DFT results

Crystal  Space group  System  Method  Remark  Result
reaction Ir(EtCp)(chd)* → Ir(chd)* + (EtCp)* on Ir(211) precovered with 7.7 NH per nm²  -  1.82 nm² cell, chd: 1,3-cyclohexadiene  rev-vdW-DF2  this method missed its lab check on clean surfaces' barriers; it binds differently on the clean surface  ΔΔE_TS (covered − clean, each vs. gas phase) 3.33 eV
θ-Al2O3  C2/m  N on O's site next to a vacancy of Al, charge -3, spin 1/2, on the Al site with 4 O at a mean 1.77 Å and the O site with 3 Al at a mean 1.83 Å, about Cs symmetry  PBEsol on HSE06 geometries  -  net unpaired spin on all aluminum atoms combined 0.00 electrons; net unpaired spin on all nitrogen atoms combined 0.86 electrons; net unpaired spin on all oxygen atoms combined 0.13 electrons
gallium arsenide  -  Ga–N defect pair (GaAs–NAs), charge +1, spin 1/2, about C1 symmetry, nucleus: Ga with 1 N at 2.03 Å, 1 Ga at 2.46 Å and 2 As at 2.54 to 2.58 Å, 2.46 Å from the atom with the most spin  HSE06  rough, as it's sensitive to the k-mesh; the isotropic part lacks core polarization  principal value of A(⁶⁹Ga) closest to zero 26.4 MHz; gallium-69 hyperfine parameter along the principal axis of second-strongest coupling 29.8 MHz; largest-magnitude principal value of the ⁶⁹Ga hyperfine tensor 72.0 MHz
a-InGaZnO4  -  H atom (neighbours Zn at 1.89 Å (which has 3 O), In at 2.12 Å (4 O), In at 2.16 Å (4 O), In at 2.17 Å (5 O); nearest O at 2.60 and 2.63 Å) at an O vacancy holding one H (charge 0; as H on metal; the missing O was bonded to 3 In and 1 Zn; nearest metals Zn at 1.8 Å, In at 1.9 Å, In at 2.3 Å, In at 2.3 Å and Ga at 3.5 Å)  LAK on r2SCAN geometries  a learned potential made the glass; it may ionize in a larger cell; this form is never the stable one in HSE06  spin-up minus spin-down s-electron count in the atomic PAW sphere 0.027 electrons
a-In-Zn-O (cation ratio In:Zn = 1:3)  -  O atom (bonded to 2 In and 2 Zn; 3.15 Å from the defect) at an O vacancy (charge 0; the missing O was bonded to 3 In and 1 Zn; nearest metals In at 1.8 Å, In at 2.0 Å, Zn at 2.5 Å, In at 2.7 Å and In at 3.5 Å)  r2SCAN  not checked against measurements; a learned potential made the glass; it may ionize in a larger cell; with the core hole its sign may differ  O 1s XPS binding energy shift (initial-state approximation) referenced to the mean of all O sites in the defect-free film -0.05 eV; ΔE_B(O 1s, initial state) with respect to the same site in the defect-free cell 0.00 eV
Ga–N bond scission in GaCl2(H2O)-NHGa(OH)2(H2O), a molecular model of GaN, via acidic hydrolysis with H3O⁺ in water  -  3 further explicit waters, etchant at 1 mol/L, hydrolysis  LC-ωPBE-D3(BJ)/SMD//B3LYP-D4  this method missed its lab check; includes the metal's uptake of water; the metal may hold too few waters; forms with a further bridge, which can be much lower, were left out  Gibbs free energy of the reactant complex relative to the separated reactants at 25 °C -5.2 kJ/mol; Gibbs free energy of activation for Ga–N bond cleavage at 25 °C relative to the separated reactants 72.3 kJ/mol; Gibbs free energy change from the separated reactants to the product complex at 25 °C -28.3 kJ/mol
low-cristobalite SiO2 (101) facet terminated by single silanols at 4.9/nm²  -  O atom (in C5O5W; bonded to C; 4.8 Å above the adsorbate-free surface's top heavy atom) of the adsorbed product of the step W(CO)6 → W(CO)5* + CO, coverage 0.61 per nm²  HSE06 ΔSCF on r2SCAN+rVV10 geometries  its lab check passed, but had no case like this; the product may have lower forms  E_B(O 1s) (adsorbate-free surface E_vac = 0, calibrated to one experimental line) 537.86 eV; O 1s chemical shift referenced to the substrate's own O 1s line -0.09 eV
wurtzite AlN  P63mc  Sc on Al's site next to interstitial N, charge +2, spin 1/2, about Cs symmetry, nucleus: N with 1 N at 1.18 Å, 1 Al at 1.93 Å and 1 Sc at 2.34 Å, part of the defect and with the most spin, mean of 2 alike  HSE06  -  net p-electron spin within the atom's projector augmented-wave sphere 0.263 electrons